1. TiN(111) fully covered by NH groups sitting where the next N atoms would be, MoF6 adsorbed, lateral cell area 0.93 nm², under 10 Pa of gas: transition-state theory on optB88-vdW//r²SCAN+rVV10 (remark: not checked against measurements; crowded by its periodic images; the adsorbed molecule is an ion) log10 of the fractional coverage of physisorbed or chemisorbed intact molecules in equilibrium with the gas at 250 °C, not counting reactions 0.0
2. amorphous HfO2 film surface with an areal OH density of 6.7/nm², tris(methylcyclopentadienyl)yttrium adsorbed on a full inhibitor layer of (dimethylamino)trimethylsilane (bound by SiMe3(NMe2) + H* → SiC3H9* + C2H7N; 2.5 per nm²), lateral cell area 1.19 nm², under 10 Pa of gas: transition-state theory on HSE06-D3(BJ)//r²SCAN+rVV10 (remark: not checked against measurements; one patch of a glass that a learned potential made; with estimated vibrations) log10 of the fractional coverage of physisorbed or chemisorbed intact molecules in equilibrium with the gas at 250 °C, not counting reactions -5.5
3. bare TaN(100) (cubic, distorted), MoCl5 adsorbed on a full inhibitor layer of 3-hexyne (bound by hexyne → C6H9* + ½ H2; 3.2 per nm²), less one molecule per cell,, lateral cell area 1.54 nm², under 10 Pa of gas: transition-state theory on optB88-vdW//r²SCAN+rVV10 (remark: not checked against measurements; its electronic state is in doubt; the ideal slab's distortion is peculiar to this cell; with estimated vibrations) log10 of the fractional coverage of physisorbed or chemisorbed intact molecules in equilibrium with the gas at 400 °C, not counting reactions 0.0
4. clean cobalt (0001) surface, MoO2Cl2 adsorbed on a full inhibitor layer of butylphosphonic acid (bound by BuPO3H2 → PC4H10O3* + ½ H2; 5.4 per nm²), less one molecule per cell,, lateral cell area 1.47 nm², under 10 Pa of gas: transition-state theory on r²SCAN+rVV10 (remark: not checked against measurements; it binds more strongly between the inhibitors; rates may be too high at low temperature; with estimated vibrations) log10 of the fractional coverage of physisorbed or chemisorbed intact molecules in equilibrium with the gas at 400 °C, not counting reactions -8.5
5. bare W(110), MoOCl4 adsorbed on a full inhibitor layer of butanethiol (bound by BuSH → C4H9S* + ½ H2; 6.1 per nm²), less one molecule per cell,, 1.48 nm² cell, gas at 10 Pa: transition-state theory on rev-vdW-DF2//r²SCAN+rVV10 (remark: not checked against measurements; the reference layer relaxed to a lower form; with estimated vibrations) log10 of the fractional coverage of physisorbed or chemisorbed intact molecules in equilibrium with the gas at 400 °C, not counting reactions 0.0
6. clean copper (111) surface, dicarbonyl(cyclopentadienyl)(ethyl)ruthenium adsorbed on a full inhibitor layer of butanethiol (bound by BuSH → C4H9S* + ½ H2; 6.1 per nm²), lateral cell area 1.48 nm², under 10 Pa of gas: transition-state theory on rev-vdW-DF2//r²SCAN+rVV10 (remark: not checked against measurements; with estimated vibrations) log10 of the fractional coverage of physisorbed or chemisorbed intact molecules in equilibrium with the gas at 250 °C, not counting reactions -11.4
7. hydroxylated monoclinic ZrO2(-111), with 4.5 bridging OH per nm², tetrakis(dimethylamido)zirconium adsorbed on a full inhibitor layer of butanethiol (bound by BuSH + OH* → C4H9S* + H2O; 3.0 per nm²), less one molecule per cell,, 1.33 nm² cell, gas at 10 Pa: transition-state theory on ωB97M-V//r²SCAN+rVV10 (remark: not checked against measurements; it binds more strongly between the inhibitors; with estimated vibrations) log10 of the fractional coverage of physisorbed or chemisorbed intact molecules in equilibrium with the gas at 250 °C, not counting reactions -4.4
8. amorphous SiO2 with 4.1 OH per nm², hydridodimethylaluminium adsorbed on a full inhibitor layer of (dimethylamino)trimethylsilane (bound by SiMe3(NMe2) + H* → SiC3H9* + C2H7N; 2.8 per nm²), less one molecule per cell,, 1.45 nm² cell, gas at 10 Pa: transition-state theory on ωB97M-V//r²SCAN+rVV10 (remark: not checked against measurements; one patch of a glass that a learned potential made; the slab has a lower form; with estimated vibrations) log10 of the fractional coverage of physisorbed or chemisorbed intact molecules in equilibrium with the gas at 250 °C, not counting reactions -5.5
9. native cobalt oxide, modelled as wurtzite CoO(0001) with 5.7 bridging OH/nm², bis(ethylcyclopentadienyl)ruthenium adsorbed on a full inhibitor layer of 3-hexyne (bound by hexyne + H* → C6H11*; 2.8 per nm²), lateral cell area 1.40 nm², under 10 Pa of gas: transition-state theory on optB88-vdW//r²SCAN+rVV10 (remark: not checked against measurements; this method nearly closes the oxide's gap; with estimated vibrations) log10 of the fractional coverage of physisorbed or chemisorbed intact molecules in equilibrium with the gas at 250 °C, not counting reactions -6.9
10. clean ruthenium (0001) surface, bis(cyclopentadienyl)dimethylhafnium adsorbed on a full inhibitor layer of butanal (bound by butanal → C4H7O* + ½ H2; 3.8 per nm²), lateral cell area 1.57 nm², under 10 Pa of gas: transition-state theory on optB88-vdW//r²SCAN+rVV10 (remark: not checked against measurements; with estimated vibrations) log10 of the fractional coverage of physisorbed or chemisorbed intact molecules in equilibrium with the gas at 250 °C, not counting reactions -6.5
11. amorphous Al2O3 with 7.2 OH per nm², MoCl5 adsorbed on a full inhibitor layer of FC6H4NH2 (bound by FC6H4NH2 + OH* → C6H5NF* + H2O; 3.6 per nm²), 1.11 nm² cell, gas at 10 Pa: transition-state theory on r²SCAN+rVV10 (remark: not checked against measurements; one patch of a glass that a learned potential made; the adsorbed precursor is ionized, so this holds only at about one per cell; the slab has a lower form; with estimated vibrations) log10 of the fractional coverage of physisorbed or chemisorbed intact molecules in equilibrium with the gas at 400 °C, not counting reactions -4.6
12. hydroxylated (0001) surface of hexagonal La2O3 with 10.0 OH groups per nm², HfCl4 adsorbed on a full inhibitor layer of butanethiol (bound by BuSH + OH* → C4H9S* + H2O; 5.8 per nm²), lateral cell area 1.20 nm², under 10 Pa of gas: transition-state theory on rev-vdW-DF2//r²SCAN+rVV10 (remark: not checked against measurements; the slab has a lower form; the surface has many forms, and lower ones may exist; with estimated vibrations) log10 of the fractional coverage of physisorbed or chemisorbed intact molecules in equilibrium with the gas at 250 °C, not counting reactions -10.5
13. clean platinum (111) surface, MoCl5 adsorbed on a full inhibitor layer of butanal (bound by butanal → C4H7O* + ½ H2; 5.4 per nm²), lateral cell area 1.67 nm², under 10 Pa of gas: transition-state theory on rev-vdW-DF2//r²SCAN+rVV10 (remark: not checked against measurements; the adsorbed precursor is ionized, so this holds only at about one per cell; the reference layer relaxed to a lower form; with estimated vibrations) log10 of the fractional coverage of physisorbed or chemisorbed intact molecules in equilibrium with the gas at 400 °C, not counting reactions -8.2
14. hydrogen-terminated silicon (110) surface with one H atom on each topmost Si, GeCl4 adsorbed, lateral cell area 1.25 nm², under 10 Pa of gas: transition-state theory on HSE06-D3(BJ)//r²SCAN+rVV10 (remark: not checked against measurements) log10 of the fractional coverage of physisorbed or chemisorbed intact molecules in equilibrium with the gas at 250 °C, not counting reactions -8.5
15. hydroxylated rutile SnO2(110) surface, terminal OH density 4.7 nm⁻² and bridging OH density 4.7 nm⁻², tetrakis(dimethylamido)hafnium adsorbed, lateral cell area 1.29 nm², under 10 Pa of gas: transition-state theory on rev-vdW-DF2//r²SCAN+rVV10 (remark: not checked against measurements; a lower, reacted state exists; an electron probably moves on adsorption; sensitive to the slab's thickness) log10 of the fractional coverage of physisorbed or chemisorbed intact molecules in equilibrium with the gas at 250 °C, not counting reactions -5.2
16. amorphous MoO3 with 4.1 OH per nm² (a model of molybdenum's native oxide), (1,3-cyclohexadiene)(p-cymene)ruthenium adsorbed, 1.46 nm² cell, gas at 10 Pa: transition-state theory on rev-vdW-DF2//r²SCAN+rVV10 (remark: not checked against measurements; one patch of a glass that a learned potential made) log10 of the fractional coverage of physisorbed or chemisorbed intact molecules in equilibrium with the gas at 250 °C, not counting reactions -1.1
17. bare C54-TiSi2(001), H2O adsorbed on a full inhibitor layer of acetylacetone (enol) (bound by Hacac → C5H7O2* + H*; 2.6 per nm²), 1.57 nm² cell, gas at 10 Pa: transition-state theory on optB88-vdW//r²SCAN+rVV10 (remark: r2SCAN+rVV10 missed its lab check on layers' densities and losses; includes a rearrangement of the surface; the slab has a lower form) log10 of the fractional coverage of physisorbed or chemisorbed intact molecules in equilibrium with the gas at 250 °C, not counting reactions -8.3
18. β-Si3N4(0001) with a mixed termination of Si-H at 6.0 nm⁻² and NH at 6.0 nm⁻², bis(cyclopentadienyl)ruthenium adsorbed, lateral cell area 1.50 nm², under 10 Pa of gas: transition-state theory on r²SCAN+rVV10 (remark: not checked against measurements) log10 of the fractional coverage of physisorbed or chemisorbed intact molecules in equilibrium with the gas at 250 °C, not counting reactions -7.5
19. amorphous Si2N2O with 1.7 NH2, 3.4 OH and 3.4 NH per nm², tetrakis(tert-butoxo)hafnium adsorbed, 1.18 nm² cell, gas at 10 Pa: transition-state theory on HSE06-D3(BJ)//r²SCAN+rVV10 (remark: not checked against measurements; a lower, reacted state exists; crowded by its periodic images; one patch of a glass that a learned potential made; the slab has a lower form) log10 of the fractional coverage of physisorbed or chemisorbed intact molecules in equilibrium with the gas at 250 °C, not counting reactions -6.7
20. (110)-oriented Mo with a (2×1) superstructure of O in threefold hollows (one O per two surface Mo atoms), MoO2Cl2 adsorbed on a full inhibitor layer of butanethiol (bound by BuSH → C4H9S* + ½ H2; 5.0 per nm²), less one molecule per cell,, lateral cell area 1.82 nm², under 10 Pa of gas: transition-state theory on r²SCAN+rVV10 (remark: not checked against measurements; the reference layer relaxed to a lower form; with estimated vibrations) log10 of the fractional coverage of physisorbed or chemisorbed intact molecules in equilibrium with the gas at 400 °C, not counting reactions -8.3
21. amorphous WO3 with 4.1 OH per nm² (a model of tungsten's native oxide), carrying the product of O-H* + Ru(dmbd)(CO)3 → O-Ru(CO)3(dmbd·H)*, H2 adsorbed, lateral cell area 1.46 nm², under 10 Pa of gas: transition-state theory on ωB97M-V//r²SCAN+rVV10 (remark: not checked against measurements; one patch of a glass that a learned potential made) log10 of the fractional coverage of physisorbed or chemisorbed intact molecules in equilibrium with the gas at 250 °C, not counting reactions -7.7